Computed values

HSE06 hybrid DFT run on Al3NiPt2Hf3 (P-62m, #189) finished: calculated VBM–CBM gap = 0.00 eV
HISS+SOC run on InAu (P63/mmc, #194) finished: calculated VBM–CBM gap = 0.00 eV [experiment: InAu (phase not stated): band gap 0 eV (a metal, no gap)]
HSE06 hybrid DFT run on LaBaNO (100) surface (Pca21, #29), 3.7-Å-thick slab finished: valence band maximum below the vacuum level = 2.31 eV
r²SCAN+SOC run on Zn2AgPd8 (C2/m, #12), neutral interstitial H, 33-atom host supercell finished: density of states N(E) averaged over approximately E_F ± 0.4 eV = 0.677 states/eV per atom
HSE06+D3(BJ) run on CdHg2S2Se (C2), neutral Cd interstitial, 24-atom cell, from the pure elements (remark: doubtful: it includes the strain energy of another functional's geometry) finished: ΔE_f = 1.33 eV
DFT-LDA run on Fe2UB6 (Immm, #71) finished: density of states N(E) averaged over approximately E_F ± 0.4 eV = 0.796 states/eV per atom, spin polarization near E_F = 8.71 %, largest single-site spin moment (m_max) = 0.381 μB
HSE06 hybrid DFT run on Co, (0001)-oriented film, approx. thickness 10 Å, Fe instead of the outermost Co finished: density of states N(E) averaged over approximately E_F ± 0.2 eV = 0.567 states/eV per atom, spin polarization near E_F = -62.16 %, largest single-site spin moment (m_max) = 3.068 μB
DFT-LDA run on Ti5P3 (P63/mcm, #193) finished: density of states N(E) averaged over approximately E_F ± 0.4 eV = 0.864 states/eV per atom
r²SCAN+D3(BJ) run on IrPdZnSn (I-4m2) finished: density of states N(E) averaged over approximately E_F ± 0.4 eV = 0.324 states/eV per atom
HSEsol run on CoFeSb4 (110) surface (P2/m, #10), 8.4-Å-thick slab (remark: doubtful) finished: E_vac − E_F = 4.63 eV
r²SCAN+D3(BJ) run on ZrBrClI2 (C2, #5) (remark: doubtful) finished: conduction-band effective mass = 2.48 mₑ
r2SCAN meta-GGA run on PdBiSe (P3m1), neutral N interstitial, 27-atom cell finished: largest atomic shift in the host crystal = 1.494 Å
MACE-MPA-0 (machine-learned potential) run on YScFe2CGe2 (Cm) finished: V/N = 15.3 Å³/atom
BLYP run on CoY7I12 (R-3, #148), neutral missing I atom (site 1 of 2), 40-atom host supercell finished: net spin magnetization integrated over the cell = 1 μB, largest single-site spin moment (m_max) = 0.331 μB
DFT-LDA run on L12 TiPt3 (Pm-3m) finished: density of states N(E) averaged over approximately E_F ± 0.4 eV = 0.785 states/eV per atom
HSE06 hybrid DFT run on Cu2Ni2Co (P-3m1, #164) finished: calculated VBM–CBM gap = 0.00 eV
PET-OMAD-S (machine-learned potential) run on AgSi2Bi2As (Cc, #9) finished: V/N = 27.4 Å³/atom
HSE06 hybrid DFT run on Al4In2N3P3 (P1, #1) finished: density of states N(E) averaged over approximately E_F ± 0.4 eV = 0.063 states/eV per atom
SOGGA11-X run on H2Ti6O13 (C2/m, #12) finished: calculated widest band gap in the vicinity of the Fermi level = 6.855 eV, calculated HOMO-LUMO energy gap ΔE_HL = 6.855 eV
HSE06 hybrid DFT run on AlCsTe2 (C2/c, #15) finished: conduction-band effective mass = 0.66 mₑ
r2SCAN meta-GGA run on AlTi7 (Fm-3m, #225), neutral Al-on-Ti antisite defect (next to 2 Al and 10 Ti), 32-atom host supercell finished: density of states N(E) averaged over approximately E_F ± 0.4 eV = 1.333 states/eV per atom
HSE06 hybrid DFT run on Pb2BaS3 (P-3m1, #164), P-for-S substitution (next to 3 Ba and 3 Pb), 16.7% P doping (remark: doubtful: the moment doesn't fit the electron count, so bands are partly filled on this k-mesh) finished: calculated widest band gap in the vicinity of the Fermi level = 1.014 eV, calculated HOMO-LUMO energy gap ΔE_HL = 0.000 eV, net spin magnetization integrated over the cell = 0.556 μB, largest single-site spin moment (m_max) = 0.117 μB
r²SCAN+D3(BJ)+SOC run on Zr2HfC3 (I4/mmm, #139) finished: heat of formation = -1.11 eV atom⁻¹
DFT (PBEsol) run on Cr4InAlC2 (P-6m2), (11-20) surface, 7.2 Å film finished: E_vac − E_F = 4.08 eV
HSE06 hybrid DFT run on Nb2LiNaSe4 (10-10) surface (P-3m1, #164), 15.1-Å-thick slab finished: calculated VBM–CBM gap = 0.00 eV
TM run on Hf3ZrC2N2 (R3m), neutral C vacancy (next to 6 Hf), 32-atom cell finished: density of states N(E) averaged over approximately E_F ± 0.4 eV = 0.250 states/eV per atom
HSE06 hybrid DFT run on ScNiAl (P31m), Ge substituting for Al, 1 in 9 finished: substitution energy = -0.51 eV
PBEsol+DMFT run on NiSi (C2/m, #12) finished: largest long-lived d-shell local moment in the paramagnetic state = 0.034 μB, highest instantaneous on-site magnetic moment of the d electrons = 0.967 μB, quasiparticle mass renormalisation = 1.118
DFT (PBEsol) run on Pd3PrS4 (Pm-3n, #223), Y-for-Pr substitution, 1-in-4 replacement finished: unit-cell parameter a = 6.616 Å, average of the 8 shortest interatomic distances from the doping site = 2.832 Å, volumetric strain based on volume per atom = -0.201 %
MACE-MPA-0 (machine-learned potential) run on BaTa4O6 (P4/mmm), Zr substituting for Ba, 1 in 4 finished: substitution energy = 3.02 eV
r²SCAN-L run on Zr6CN (P-31c, #163), neutral N self-interstitial, 32-atom host supercell, chemical potentials taken from the elemental phases (remark: doubtful: it includes the strain energy of another functional's geometry) finished: ΔE_f = -3.76 eV
MACE-MPA-0 (machine-learned potential) run on Ru2ZrSi2 (I4/mmm, #139) finished: B_0 = 196 GPa